First-principles data

* Li2CuF6 (space group P42/mnm): DFT-r2SCAN largest atomic moment 0.56 μB, magnetisation 0.00 T, lead of parallel spins over the best other order -9 meV per magnetic atom
* MnScN2 (space group #12): DFT-r2SCAN (remark: the magnetic order is undecided) largest atomic moment 3.22 μB, magnetisation 0.00 T
* CoSbO2(PO4) (space group #2): r2SCAN+U+rVV10 largest atomic moment 2.56 μB, lead of parallel spins over the best other order -2 meV per magnetic atom
* Mn2Ni3Ga (space group Cmmm): DFT-r2SCAN largest atomic moment 3.71 μB, magnetisation 1.52 T, size of the spin polarisation at Fermi level 7 %, lead of parallel spins over the best other order 23 meV per magnetic atom
* Ti2TaC2 (space group #166): DFT-r2SCAN largest atomic moment 0.15 μB, magnetisation 0.12 T, size of the spin polarisation at Fermi level 0.00 %, lead of parallel spins over the best other order 12 meV per magnetic atom
* CsTl2Fe3O6 (space group #150): r2SCAN+rVV10 largest atomic moment 3.47 μB, magnetisation 0.00 T, lead of parallel spins over the best other order -463 meV per magnetic atom
* HfInBiSe (space group Cm): r2SCAN+rVV10 largest atomic moment 0.12 μB, magnetisation 0.01 T, size of the spin polarisation at Fermi level 1 %
* Bi2NiHfO6 (space group #11): r2SCAN+U+rVV10 largest atomic moment 1.68 μB, magnetisation 0.00 T, lead of parallel spins over the best other order -47 meV per magnetic atom
* NiOs2O6 (space group #136): DFT-r2SCAN largest atomic moment 1.47 μB, magnetisation 0.00 T, lead of parallel spins over the best other order -14 meV per magnetic atom
* Sr8ScHfV6O24 (space group #221): DFT-r2SCAN largest atomic moment 0.73 μB, magnetisation 0.12 T, size of the spin polarisation at Fermi level 100 %, lead of parallel spins over the best other order 8 meV per magnetic atom
* Sr3YCu8O16 (space group #81): DFT-r2SCAN (remark: the magnetic order is undecided) largest atomic moment 0.16 μB, magnetisation 0.04 T, size of the spin polarisation at Fermi level 89 %, lead of parallel spins over the best other order -1 meV per magnetic atom
* Co2PtSn (space group #119): DFT-r2SCAN (remark: the magnetic order is undecided) largest atomic moment 1.87 μB, magnetisation 0.00 T, size of the spin polarisation at Fermi level 0.00 %, lead of parallel spins over the best other order 0.0 meV per magnetic atom
* NiZrN2 (space group Cmcm): DFT-r2SCAN (remark: the magnetic order is undecided) largest atomic moment 0.09 μB, magnetisation 0.03 T, size of the spin polarisation at Fermi level 73 %, lead of parallel spins over the best other order 2.9 meV per magnetic atom
* LiCr5Si8O24 (space group #2): r2SCAN+U+rVV10 largest atomic moment 2.43 μB, magnetisation 0.00 T, lead of parallel spins over the best other order -6 meV per magnetic atom
* Mg2Pd3F15 (space group #2): DFT-r2SCAN (remark: the magnetic order is undecided) largest atomic moment 1.26 μB, magnetisation 0.05 T
* O1-CoO2 (space group P-3m1): r2SCAN+U largest atomic moment 1.04 μB, magnetisation 0.00 T, lead of parallel spins over the best other order -18.4 meV per magnetic atom
* VSe2 (space group Pa-3): HSE06+D3 largest atomic moment 2.44 μB, magnetisation 0.60 T, lead of parallel spins over the best other order 74 meV per magnetic atom
* Ti6IrCu (space group #210): DFT-r2SCAN (remark: the magnetic order is undecided) largest atomic moment 0.38 μB, magnetisation 0.00 T, size of the spin polarisation at Fermi level 2 %, lead of parallel spins over the best other order -3 meV per magnetic atom
* Co4Si3 (space group Pnma): DFT-r2SCAN largest atomic moment 1.14 μB, magnetisation 0.47 T, size of the spin polarisation at Fermi level 32 %, lead of parallel spins over the best other order 26 meV per magnetic atom
* ZrRu2O5 (space group C2/m): DFT-r2SCAN largest atomic moment 0.55 μB, magnetisation 0.00 T, lead of parallel spins over the best other order -25 meV per magnetic atom
* Ca3RuO5 (space group #2): DFT-r2SCAN (remark: the magnetic order is undecided) largest atomic moment 1.20 μB, magnetisation 0.20 T, size of the spin polarisation at Fermi level 100 %, lead of parallel spins over the best other order 1 meV per magnetic atom
* Ti4VNi2Cu (space group #123): DFT-r2SCAN largest atomic moment 1.50 μB, magnetisation 0.00 T, size of the spin polarisation at Fermi level 25 %, lead of parallel spins over the best other order 11 meV per magnetic atom
* Co3Pd5 (space group #123): DFT-r2SCAN largest atomic moment 2.25 μB, magnetisation 0.84 T, size of the spin polarisation at Fermi level 62 %, lead of parallel spins over the best other order 18 meV per magnetic atom
* CaIr2O5 (space group #136): DFT-r2SCAN largest atomic moment 0.40 μB, magnetisation 0.22 T, size of the spin polarisation at Fermi level 35 %, lead of parallel spins over the best other order 4 meV per magnetic atom
* Cu2MnHfS4 (space group C2/m): r2SCAN+rVV10 largest atomic moment 4.30 μB, magnetisation 0.00 T, lead of parallel spins over the best other order -18 meV per magnetic atom
* TiTcO4 (space group #119): r2SCAN+U largest atomic moment 1.56 μB, magnetisation 0.00 T, lead of parallel spins over the best other order -81 meV per magnetic atom
* Fe4Co9Be3 (space group #123): revTPSS largest atomic moment 2.76 μB, magnetisation 1.66 T, size of the spin polarisation at Fermi level 12 %, lead of parallel spins over the best other order 55 meV per magnetic atom
* Cu9Mg8Fe3Sb4O27 (space group #8): r2SCAN+U (remark: the magnetic order is undecided) largest atomic moment 4.01 μB, magnetisation 0.10 T, lead of parallel spins over the best other order -207 meV per magnetic atom
* TmMnC (space group #131): DFT-r2SCAN (remark: 4f moments left out) largest atomic moment 2.84 μB, magnetisation 0.00 T, size of the spin polarisation at Fermi level 0.00 %, lead of parallel spins over the best other order -152 meV per magnetic atom
* Cu3O2 (space group #141): r2SCAN+U largest atomic moment 0.59 μB, magnetisation 0.00 T, lead of parallel spins over the best other order -50 meV per magnetic atom
* VWCu2 (space group P-1): DFT-r2SCAN (remark: the magnetic order is undecided) largest atomic moment 0.58 μB, magnetisation 0.02 T, size of the spin polarisation at Fermi level 5 %
* CoVWN4 (space group #115): DFT-r2SCAN largest atomic moment 2.24 μB, magnetisation 0.00 T, size of the spin polarisation at Fermi level 0.00 %, lead of parallel spins over the best other order -10 meV per magnetic atom